First-principles data

ordered ScSb₀.₂As₀.₈ (I4/m, tetragonal) / r²SCAN / ε″ (interband, 0.5 eV) 3.9 / ε″ (interband, 0.75 eV) 1.4 / ε″ (interband, 1 eV) 9.2 / ε″ (interband, 1.25 eV) 15 / ε″ (interband, 1.5 eV) 16 / ε″ (interband, 2 eV) 15
Sr₂Pt₃AuSn₄ (P-4m2, tetragonal) / r²SCAN / ε″ (interband, 3 eV) 5.2 / ε″ (interband, 5 eV) 7.0
Au₂Sb₃ (R-3m, rhombohedral) / r²SCAN / ε″ (interband, 0.5 eV) 129 / ε″ (interband, 0.75 eV) 69 / ε″ (interband, 1 eV) 37 / ε″ (interband, 1.25 eV) 28 / ε″ (interband, 1.5 eV) 26 / ε″ (interband, 2 eV) 25
CaPt4Zn4 (P42/nmc) / r²SCAN / ε″ (interband, 0.5 eV) 60 / ε″ (interband, 0.75 eV) 29 / ε″ (interband, 1 eV) 28 / ε″ (interband, 1.25 eV) 28 / ε″ (interband, 1.5 eV) 21 / ε″ (interband, 2 eV) 16
Y2Sc2CSb2 (I4/mmm) / r²SCAN / ε″ (interband, 3 eV) 12 / ε″ (interband, 5 eV) 11
Ta₃GeC (Cmcm, orthorhombic) / r²SCAN / ε″ (interband, 0.5 eV) 44 / ε″ (interband, 0.75 eV) 37 / ε″ (interband, 1 eV) 43 / ε″ (interband, 1.25 eV) 39 / ε″ (interband, 1.5 eV) 32 / ε″ (interband, 2 eV) 21
Ta5Ir4Pd (P4/mmm) / r²SCAN / ε″ (interband, 3 eV) 21 / ε″ (interband, 5 eV) 13
CrNi₃Sb₄ (P-3m1, trigonal) / r²SCAN / ε″ (interband, 3 eV) 14 / ε″ (interband, 5 eV) 8.4
molybdenum triboride (R-3m, rhombohedral) / r²SCAN / ε″ (interband, 3 eV) 23 / ε″ (interband, 5 eV) 9.3
Cu₃InS₄ (I-42m, tetragonal) / r²SCAN / ε″ (interband, 0.5 eV) 35 / ε″ (interband, 0.75 eV) 14 / ε″ (interband, 1 eV) 5.2 / ε″ (interband, 1.25 eV) 2.1 / ε″ (interband, 1.5 eV) 0.83 / ε″ (interband, 2 eV) 0.45
Sm₂Al₃Ge₄ (Cmce, orthorhombic) / r²SCAN / ε″ (interband, 3 eV) 23 / ε″ (interband, 5 eV) 8.2
SrNiIn₂ (Cmcm, orthorhombic) / r²SCAN / ε″ (interband, 3 eV) 6.3 / ε″ (interband, 5 eV) 5.2
BiCuSe₃ (C2/m, monoclinic) / r2SCAN+rVV10 / ε″ (interband, 0.5 eV) 8.0 / ε″ (interband, 0.75 eV) 5.4 / ε″ (interband, 1 eV) 7.9 / ε″ (interband, 1.25 eV) 10 / ε″ (interband, 1.5 eV) 12 / ε″ (interband, 2 eV) 12
Fe₃Ir (Fm-3m, cubic) / r²SCAN / ε″ (interband, 3 eV) 15 / ε″ (interband, 5 eV) 7.1
Ba₂PdCu₂ (C2/m, monoclinic) / r²SCAN / ε″ (interband, 3 eV) 9.6 / ε″ (interband, 5 eV) 3.5
Na₃Cu₄S₄ (Pbam, orthorhombic) / r²SCAN / ε″ (interband, 3 eV) 2.1 / ε″ (interband, 5 eV) 4.9